DFT results

Task: estimate the r²SCAN+rVV10 result for 1L-WTe2/1L-HfS2 (remark: unreliable, as it has next to no gap).
Answer: binding energy Eb 15.89 meV Å⁻², interfacial distance 3.601 Å and interface dipole potential step -0.19 eV

Task: estimate the r²SCAN+rVV10 result for Cd(0001) bonded to NiGe(210).
Answer: work of interfacial separation per unit area 1.60 J/m², effective work of adhesion min(W_sep, 2γ_metal) 0.92 J/m², wetting angle 0 deg and film–substrate separation 1.87 Å